Task: estimate the HSE03 result for a 2D form of HfSeTe.
Answer: calculated E$_{g}$ 0.22 eV

Q: What does optB88-vdW give for Ta$_{2}$NbGe$_{6}$ (C222)?
A: The electronic DOS in a window of about ±0.2 eV centered on the Fermi energy is 0.384 states/eV per atom.

Task: estimate the HSE06@PBE result for wurtzite zinc(II) sulfide (P6$_{3}$mc) ((10$\bar{1}$0) biaxial strain, ε = +2%).
Answer: calculated E$_{g}$ 2.95 eV
As measured, unstrained ZnS (2H, P63mc) has a band gap of 3.91 eV (2 K, gap at Gamma).

Q: What does DFT-r2SCAN give for a sheet of MoReS4?
A: The WF is 4.61 eV.

Q: What does EAM (force field) give for Fe3PtNi8 (Pmmm)?
A: The bulk modulus K is 169 GPa.

Task: estimate the DFT-r2SCAN result for a 2D form of Ta$_{3}$VSe$_{8}$ (remark: doubtful).
Answer: largest local spin magnetic moment μ$_{spin}$ 1.133 μB

Q: What does DFT-r2SCAN give for Co3Ag (Pmmm)?
A: The magnetic moment per atom is 1.40 Bohr magnetons per atom.

Task: estimate the MACE-MPA-0 (machine-learned potential) result for Sc2YAlO6 (R3).
Answer: elastic constant C$_{44}$ 81.91 GPa, polycrystalline Poisson's ratio ν (Hill average) 0.278, longitudinal wave speed c$_{L}$ in a polycrystal 7.840 km s⁻¹, transverse acoustic velocity v$_{T}$ in polycrystalline form 4.345 km s⁻¹ and Debye temperature derived from elastic moduli 637.3 K